{"compound": "amorphous In-Ga-Zn oxide (In:Ga:Zn = 1:2:1)", "system": "H atom (neighbours Ga at 1.60 Å (which has 3 O), Zn at 1.66 Å (3 O); nearest O at 2.47 and 2.75 Å; H at 2.23 Å) at an O vacancy holding two H (charge 0; as two H on metals; the missing O was bonded to 2 Ga and 1 Zn; nearest metals Zn at 1.7 Å, Ga at 1.9 Å, Ga at 2.1 Å, Ga at 3.1 Å and Zn at 3.3 Å)", "method": "LAK on r²SCAN geometries", "remark": "such values missed their lab check, which had only other elements; a learned potential made the glass", "²H C_Q [MHz]": 0.103, "ηQ": 0.17}
{"compound": "α-Ga2O3", "space_group": "R-3c", "system": "Sr on Ga's site", "method": "DD-RSH-CAM", "remark": "the carriers may be the host's own; a charge may not be stable; the host's gap may be too wide; this method missed its lab check", "(+3/+1) thermodynamic transition level above the valence band edge [eV]": 1.58, "(+3/+1) thermodynamic transition level below the conduction band edge [eV]": 4.32}
{"compound": "clean TiN(100)", "system": "In atom (in CH3In; bonded to C, and to 2 Ti of the surface) of the adsorbed product of the step InMe2* → InMe* + Me* (earlier: InMe3 dissociates at its bond to Me), θ = 0.86 nm⁻²", "method": "RPBE ΔSCF on r²SCAN+rVV10 geometries", "remark": "its lab check passed, but had no case like this; the program warned about the relaxation's electronic state; its calibration, in a metal, may not carry over; the product may have lower forms", "BE(In 3d5/2) relative to the Fermi edge with single-line experimental calibration [eV]": 444.49}
{"compound": "amorphous In-Ga-Zn oxide (In:Ga:Zn = 10:1:1)", "system": "O atom (bonded to 2 In and 1 Ga; 2.66 Å from the defect) at an O vacancy (charge +2; the missing O was bonded to 2 In and 1 Ga; nearest metals Ga at 2.1 Å, In at 2.4 Å, In at 2.4 Å, Zn at 2.9 Å and In at 3.5 Å)", "method": "r2SCAN meta-GGA", "remark": "not checked against measurements; a learned potential made the glass; without the cell's charged background, about 0.2 eV higher per unit of positive charge; with the core hole its sign may differ", "O 1s binding energy shift without final-state effects, relative to the O average in the defect-free film [eV]": -0.04, "initial-state ΔBE(O 1s) vs. the same atom without the defect [eV]": 0.18}
{"compound": "clean Si-Co-Si trilayer-terminated CoSi₂(111)", "system": "Cl atom (bonded to W; Cl-W 2.36 Å) of intact adsorbed WCl5, θ = 0.91 nm⁻²", "method": "r²SCAN ΔSCF on r²SCAN+rVV10 geometries", "remark": "its lab check passed, but had no case like this; may be in another magnetic state; at best metastable, as a reacted form is lower; a charge-transfer final state, so the main line may lie higher", "BE(Cl 2p3/2) relative to the Fermi edge with single-line experimental calibration [eV]": 197.03}
{"compound": "the reaction CH3CH2I* → CH2CH2I* + H* on Ru(0001) precovered with 2.9 PF3 per nm²", "system": "1.02 nm² cell", "method": "harmonic transition-state theory on rev-vdW-DF2", "remark": "this method missed its lab check on clean surfaces' barriers; an adsorbed state may be short-lived", "log10 kb (s⁻¹ per site, unit coverages) at 300 °C": 4.6}
{"compound": "interstitial H in amorphous In-Hf oxide (In:Hf = 5:1)", "system": "155-atom sample no. 5", "method": "HSE06 (relaxed in HSE06)", "remark": "a learned potential made the glass; not checked against measurements; the RPA puts such levels lower in energy", "position of the (+1/-1) defect level below the bottom of the conduction band (energetically most favourable site for each charge, hydride centres only at -1) [eV]": -0.82, "(+1/-1) charge transition level below the conduction band minimum, between the most stable site of each charge state [eV]": -0.59}
{"compound": "N impurity at the fcc Cu Σ9 (114)[1-10] symmetric tilt GB", "system": "interstitial solute, areal density 0.92 nm⁻²", "method": "PBEsol + Landauer transport", "remark": "the same calculation in r2SCAN missed its lab check on pure metals' clean boundaries; a lower structure may exist; may not be converged", "ΔRA relative to the clean boundary [fΩ m²]": 0.133, "RA [fΩ m²]": 0.251, "mean electron reflectance [%]": 22.2, "Landauer conductance per unit cross-sectional area [×10¹⁵ S/m²]": 0.8840}
{"compound": "P21/c Hf₀.₅Zr₀.₅O₂ with N substituting on 3.12% of anion sites, charge-balanced by O vacancies at 1.56% site concentration", "system": "coherent with the (111) plane of the polar phase at 0% biaxial strain, in its own most stable orientation, one SQS supercell (Hf₁₆Zr₁₆O₆₁N₂)", "method": "HSE06 on r²SCAN+rVV10 geometries", "remark": "not checked against measurements; the monoclinic phase is strongly distorted", "energy difference from the polar Pca2_1 film, E − E_film(Pca2_1) [meV per formula unit]": 9.7}
{"compound": "clean MgO(100)", "system": "C atom (bonded to O and 2 C) of intact adsorbed hexafluoroacetylacetone (enol), θ = 0.71 nm⁻²", "method": "r²SCAN+rVV10", "remark": "at best metastable, as a reacted form is lower; a bond of the surface opens", "bond length d(C-O) [Å]": 1.27, "minimum C–C bond length [Å]": 1.38, "longest C–C bond [Å]": 1.53, "perpendicular height above the outermost heavy atom of the adsorbate-free substrate [Å]": 2.9}
{"compound": "Ti(N(CH3)2)2Cl2 adsorbed on Si/Ti-terminated C54-TiSi2(131) (axes a < b < c)", "method": "rev-vdW-DF2", "remark": "this method missed its lab check", "energy of adsorption (negative = exothermic) [eV]": -3.30, "formation energy E_f with respect to solid titanium and gaseous CH₄, NH₃, HCl and H₂ [eV]": -3.26}
{"compound": "amorphous indium gallium zinc oxide with an atomic ratio of In:Ga:Zn = 3:2:1", "system": "H atom (of a hydroxyl; nearest O at 0.984 and 1.86 Å; its O has Zn at 1.97 Å (which has 5 O), Zn at 2.16 Å (4 O), In at 2.22 Å (6 O)) at interstitial H (charge +1; as a hydroxyl; nearest metals Zn at 2.4 Å, In at 2.5 Å, Zn at 2.5 Å, Ga at 2.6 Å and Zn at 2.7 Å)", "method": "LAK on r²SCAN geometries", "remark": "such values missed their lab check, which had only other elements; a learned potential made the glass", "²H C_Q [MHz]": 0.232, "ηQ": 0.08}
{"compound": "adsorbed SiH₃(NiPr₂) on fluorinated bixbyite-phase Y₂O₃(111) with a bridging F density of 3.1 nm⁻²", "system": "adsorbed as the whole molecule, 0.52 per square nanometre", "method": "RPBE-D3//r²SCAN+rVV10", "remark": "not checked against measurements", "adsorption energy, defined as E(adsorbate/surface) − E(surface) − E(free adsorbate) [eV]": -0.85}
{"compound": "low-cristobalite SiO₂(101) (single-silanol coverage: 4.9 nm⁻²)", "system": "band of the bend of OH bonded to Si (mixed with the Si-O stretch of OH bonded to Si; motion of the slab's own bonds; 4 modes per cell) at the reacting site after the step O-SiMe3* + SiCl4 → O-SiCl3* + SiMe3Cl (earlier: SiMe3(NMe2) binds at O-H and loses NMe2 as HNMe2), lateral cell size 1.6 nm²", "method": "rev-vdW-DF2", "remark": "such values missed their lab check in r2SCAN+rVV10; the product may have lower forms", "harmonic vibrational frequency (intensity-weighted average) [cm⁻¹]": 864}
{"compound": "cubic Ni₃Si", "space_group": "Pm-3m, No. 221", "system": "vacancy-mediated Y diffusion, substituting for Ni, as a complex with a vacant Ni site", "method": "r2SCAN meta-GGA", "Bader charge on Y in the most stable configuration [e]": 1.56, "magnetic moment of Y in the lowest-energy state [Bohr magnetons]": 0, "ground-state relaxation volume [Å3]": 12.9, "shortest Y-Ni distance in the lowest-energy state [Å]": 2.45, "shortest Y-Si distance in the lowest-energy state [Å]": 2.62}
{"compound": "reaction Ir(C2H4)2(acac)(g) + 13/2 H2(g) → Ir(s) + 2 CO(g) + 7 CH4(g)", "system": "acac: acetylacetonate", "method": "RPBE//rev-vdW-DF2", "remark": "this method missed its lab check, putting depositions too far uphill", "reaction energy from total electronic energies [eV]": -6.24, "thermodynamic driving force as ΔG of reaction at 200 °C, each gas at 1 bar [eV]": -7.12, "thermodynamic driving force as ΔG of reaction at 300 °C, each gas at 1 bar [eV]": -7.44, "thermodynamic driving force as ΔG of reaction at 400 °C, each gas at 1 bar [eV]": -7.74}